compound, symmetry, method, shear modulus [GPa], Young's modulus [GPa]
Cs₄BaI₆, R3̄c, r²SCAN+rVV10, 6, 15
Zr₅Ga₆, Cmmm, r2SCAN, 76, 188
Ta11V4, P42/mnm, r2SCAN, 69, 185
Zr₂IrAl₃, R3̄m, r2SCAN, 99, 245
SrInBi₂, P4/mmm, r²SCAN+rVV10, 17, 46
monoclinic potassium hexabromostannate, -, r2SCAN, 5, 12
Zr2SiN, P63/mmc, r2SCAN, 88, 225
HfNbGe, I4/mmm, PBEsol, 64, 170
CoAl₃₁Bi₁₆P₁₆, C2, r²SCAN+rVV10, 34, 88
LiEuCu₂Ge₂, P3̄m1, r2SCAN, 43, 107
Ba₈HgNi₇F₃₂, P1, r²SCAN+U, 26, 68
BaIrGa₃, I4mm, r²SCAN+rVV10, 27, 73
Bi₂GeTe₄, R3m, r²SCAN+rVV10, 21, 51
Ca4Ag3Zn, Pmm2, r2SCAN, 17, 43
Sc₅S₇, C2/m, r2SCAN, 47, 121
B2 PdCu, Pm3̄m, PBEsol, 53, 145
NaNd(SeO4)2, P-1, r2SCAN, 26, 67
SrAg₂GeS₄, I222, r²SCAN+rVV10, 20, 53
AgIn3Sb2Te2, Cmm2, r²SCAN+rVV10, 17, 44
Ba₃NbO₆, P1, r2SCAN, 29, 78
Ca₃ZnO, Pm3̄m, r2SCAN, 32, 79
Pt₄Cu₃Ge, P4/mmm, r2SCAN, 32, 91
Sc₅Co₂In₄, Pbam, r2SCAN, 52, 130
Mg₃PdCu, Cmcm, r²SCAN+rVV10, 35, 90
Rh8Zn5B4, Cmmm, r2SCAN, 87, 230
Ta2V3Os, R-3m, r2SCAN, 105, 275
LiPt, P-6m2, r2SCAN, 56, 145
Sr₆Cu₃N₅, P4₂mc, r2SCAN, 30, 79
HoFe₂Ge₂, I4/mmm, r2SCAN, 58, 149
Y₂AsO, R3̄m, r²SCAN+rVV10, 62, 156
CuPtS₂, C2/m, r2SCAN, 27, 71
Ti₃Tc₂Al, P3̄m1, r2SCAN, 79, 206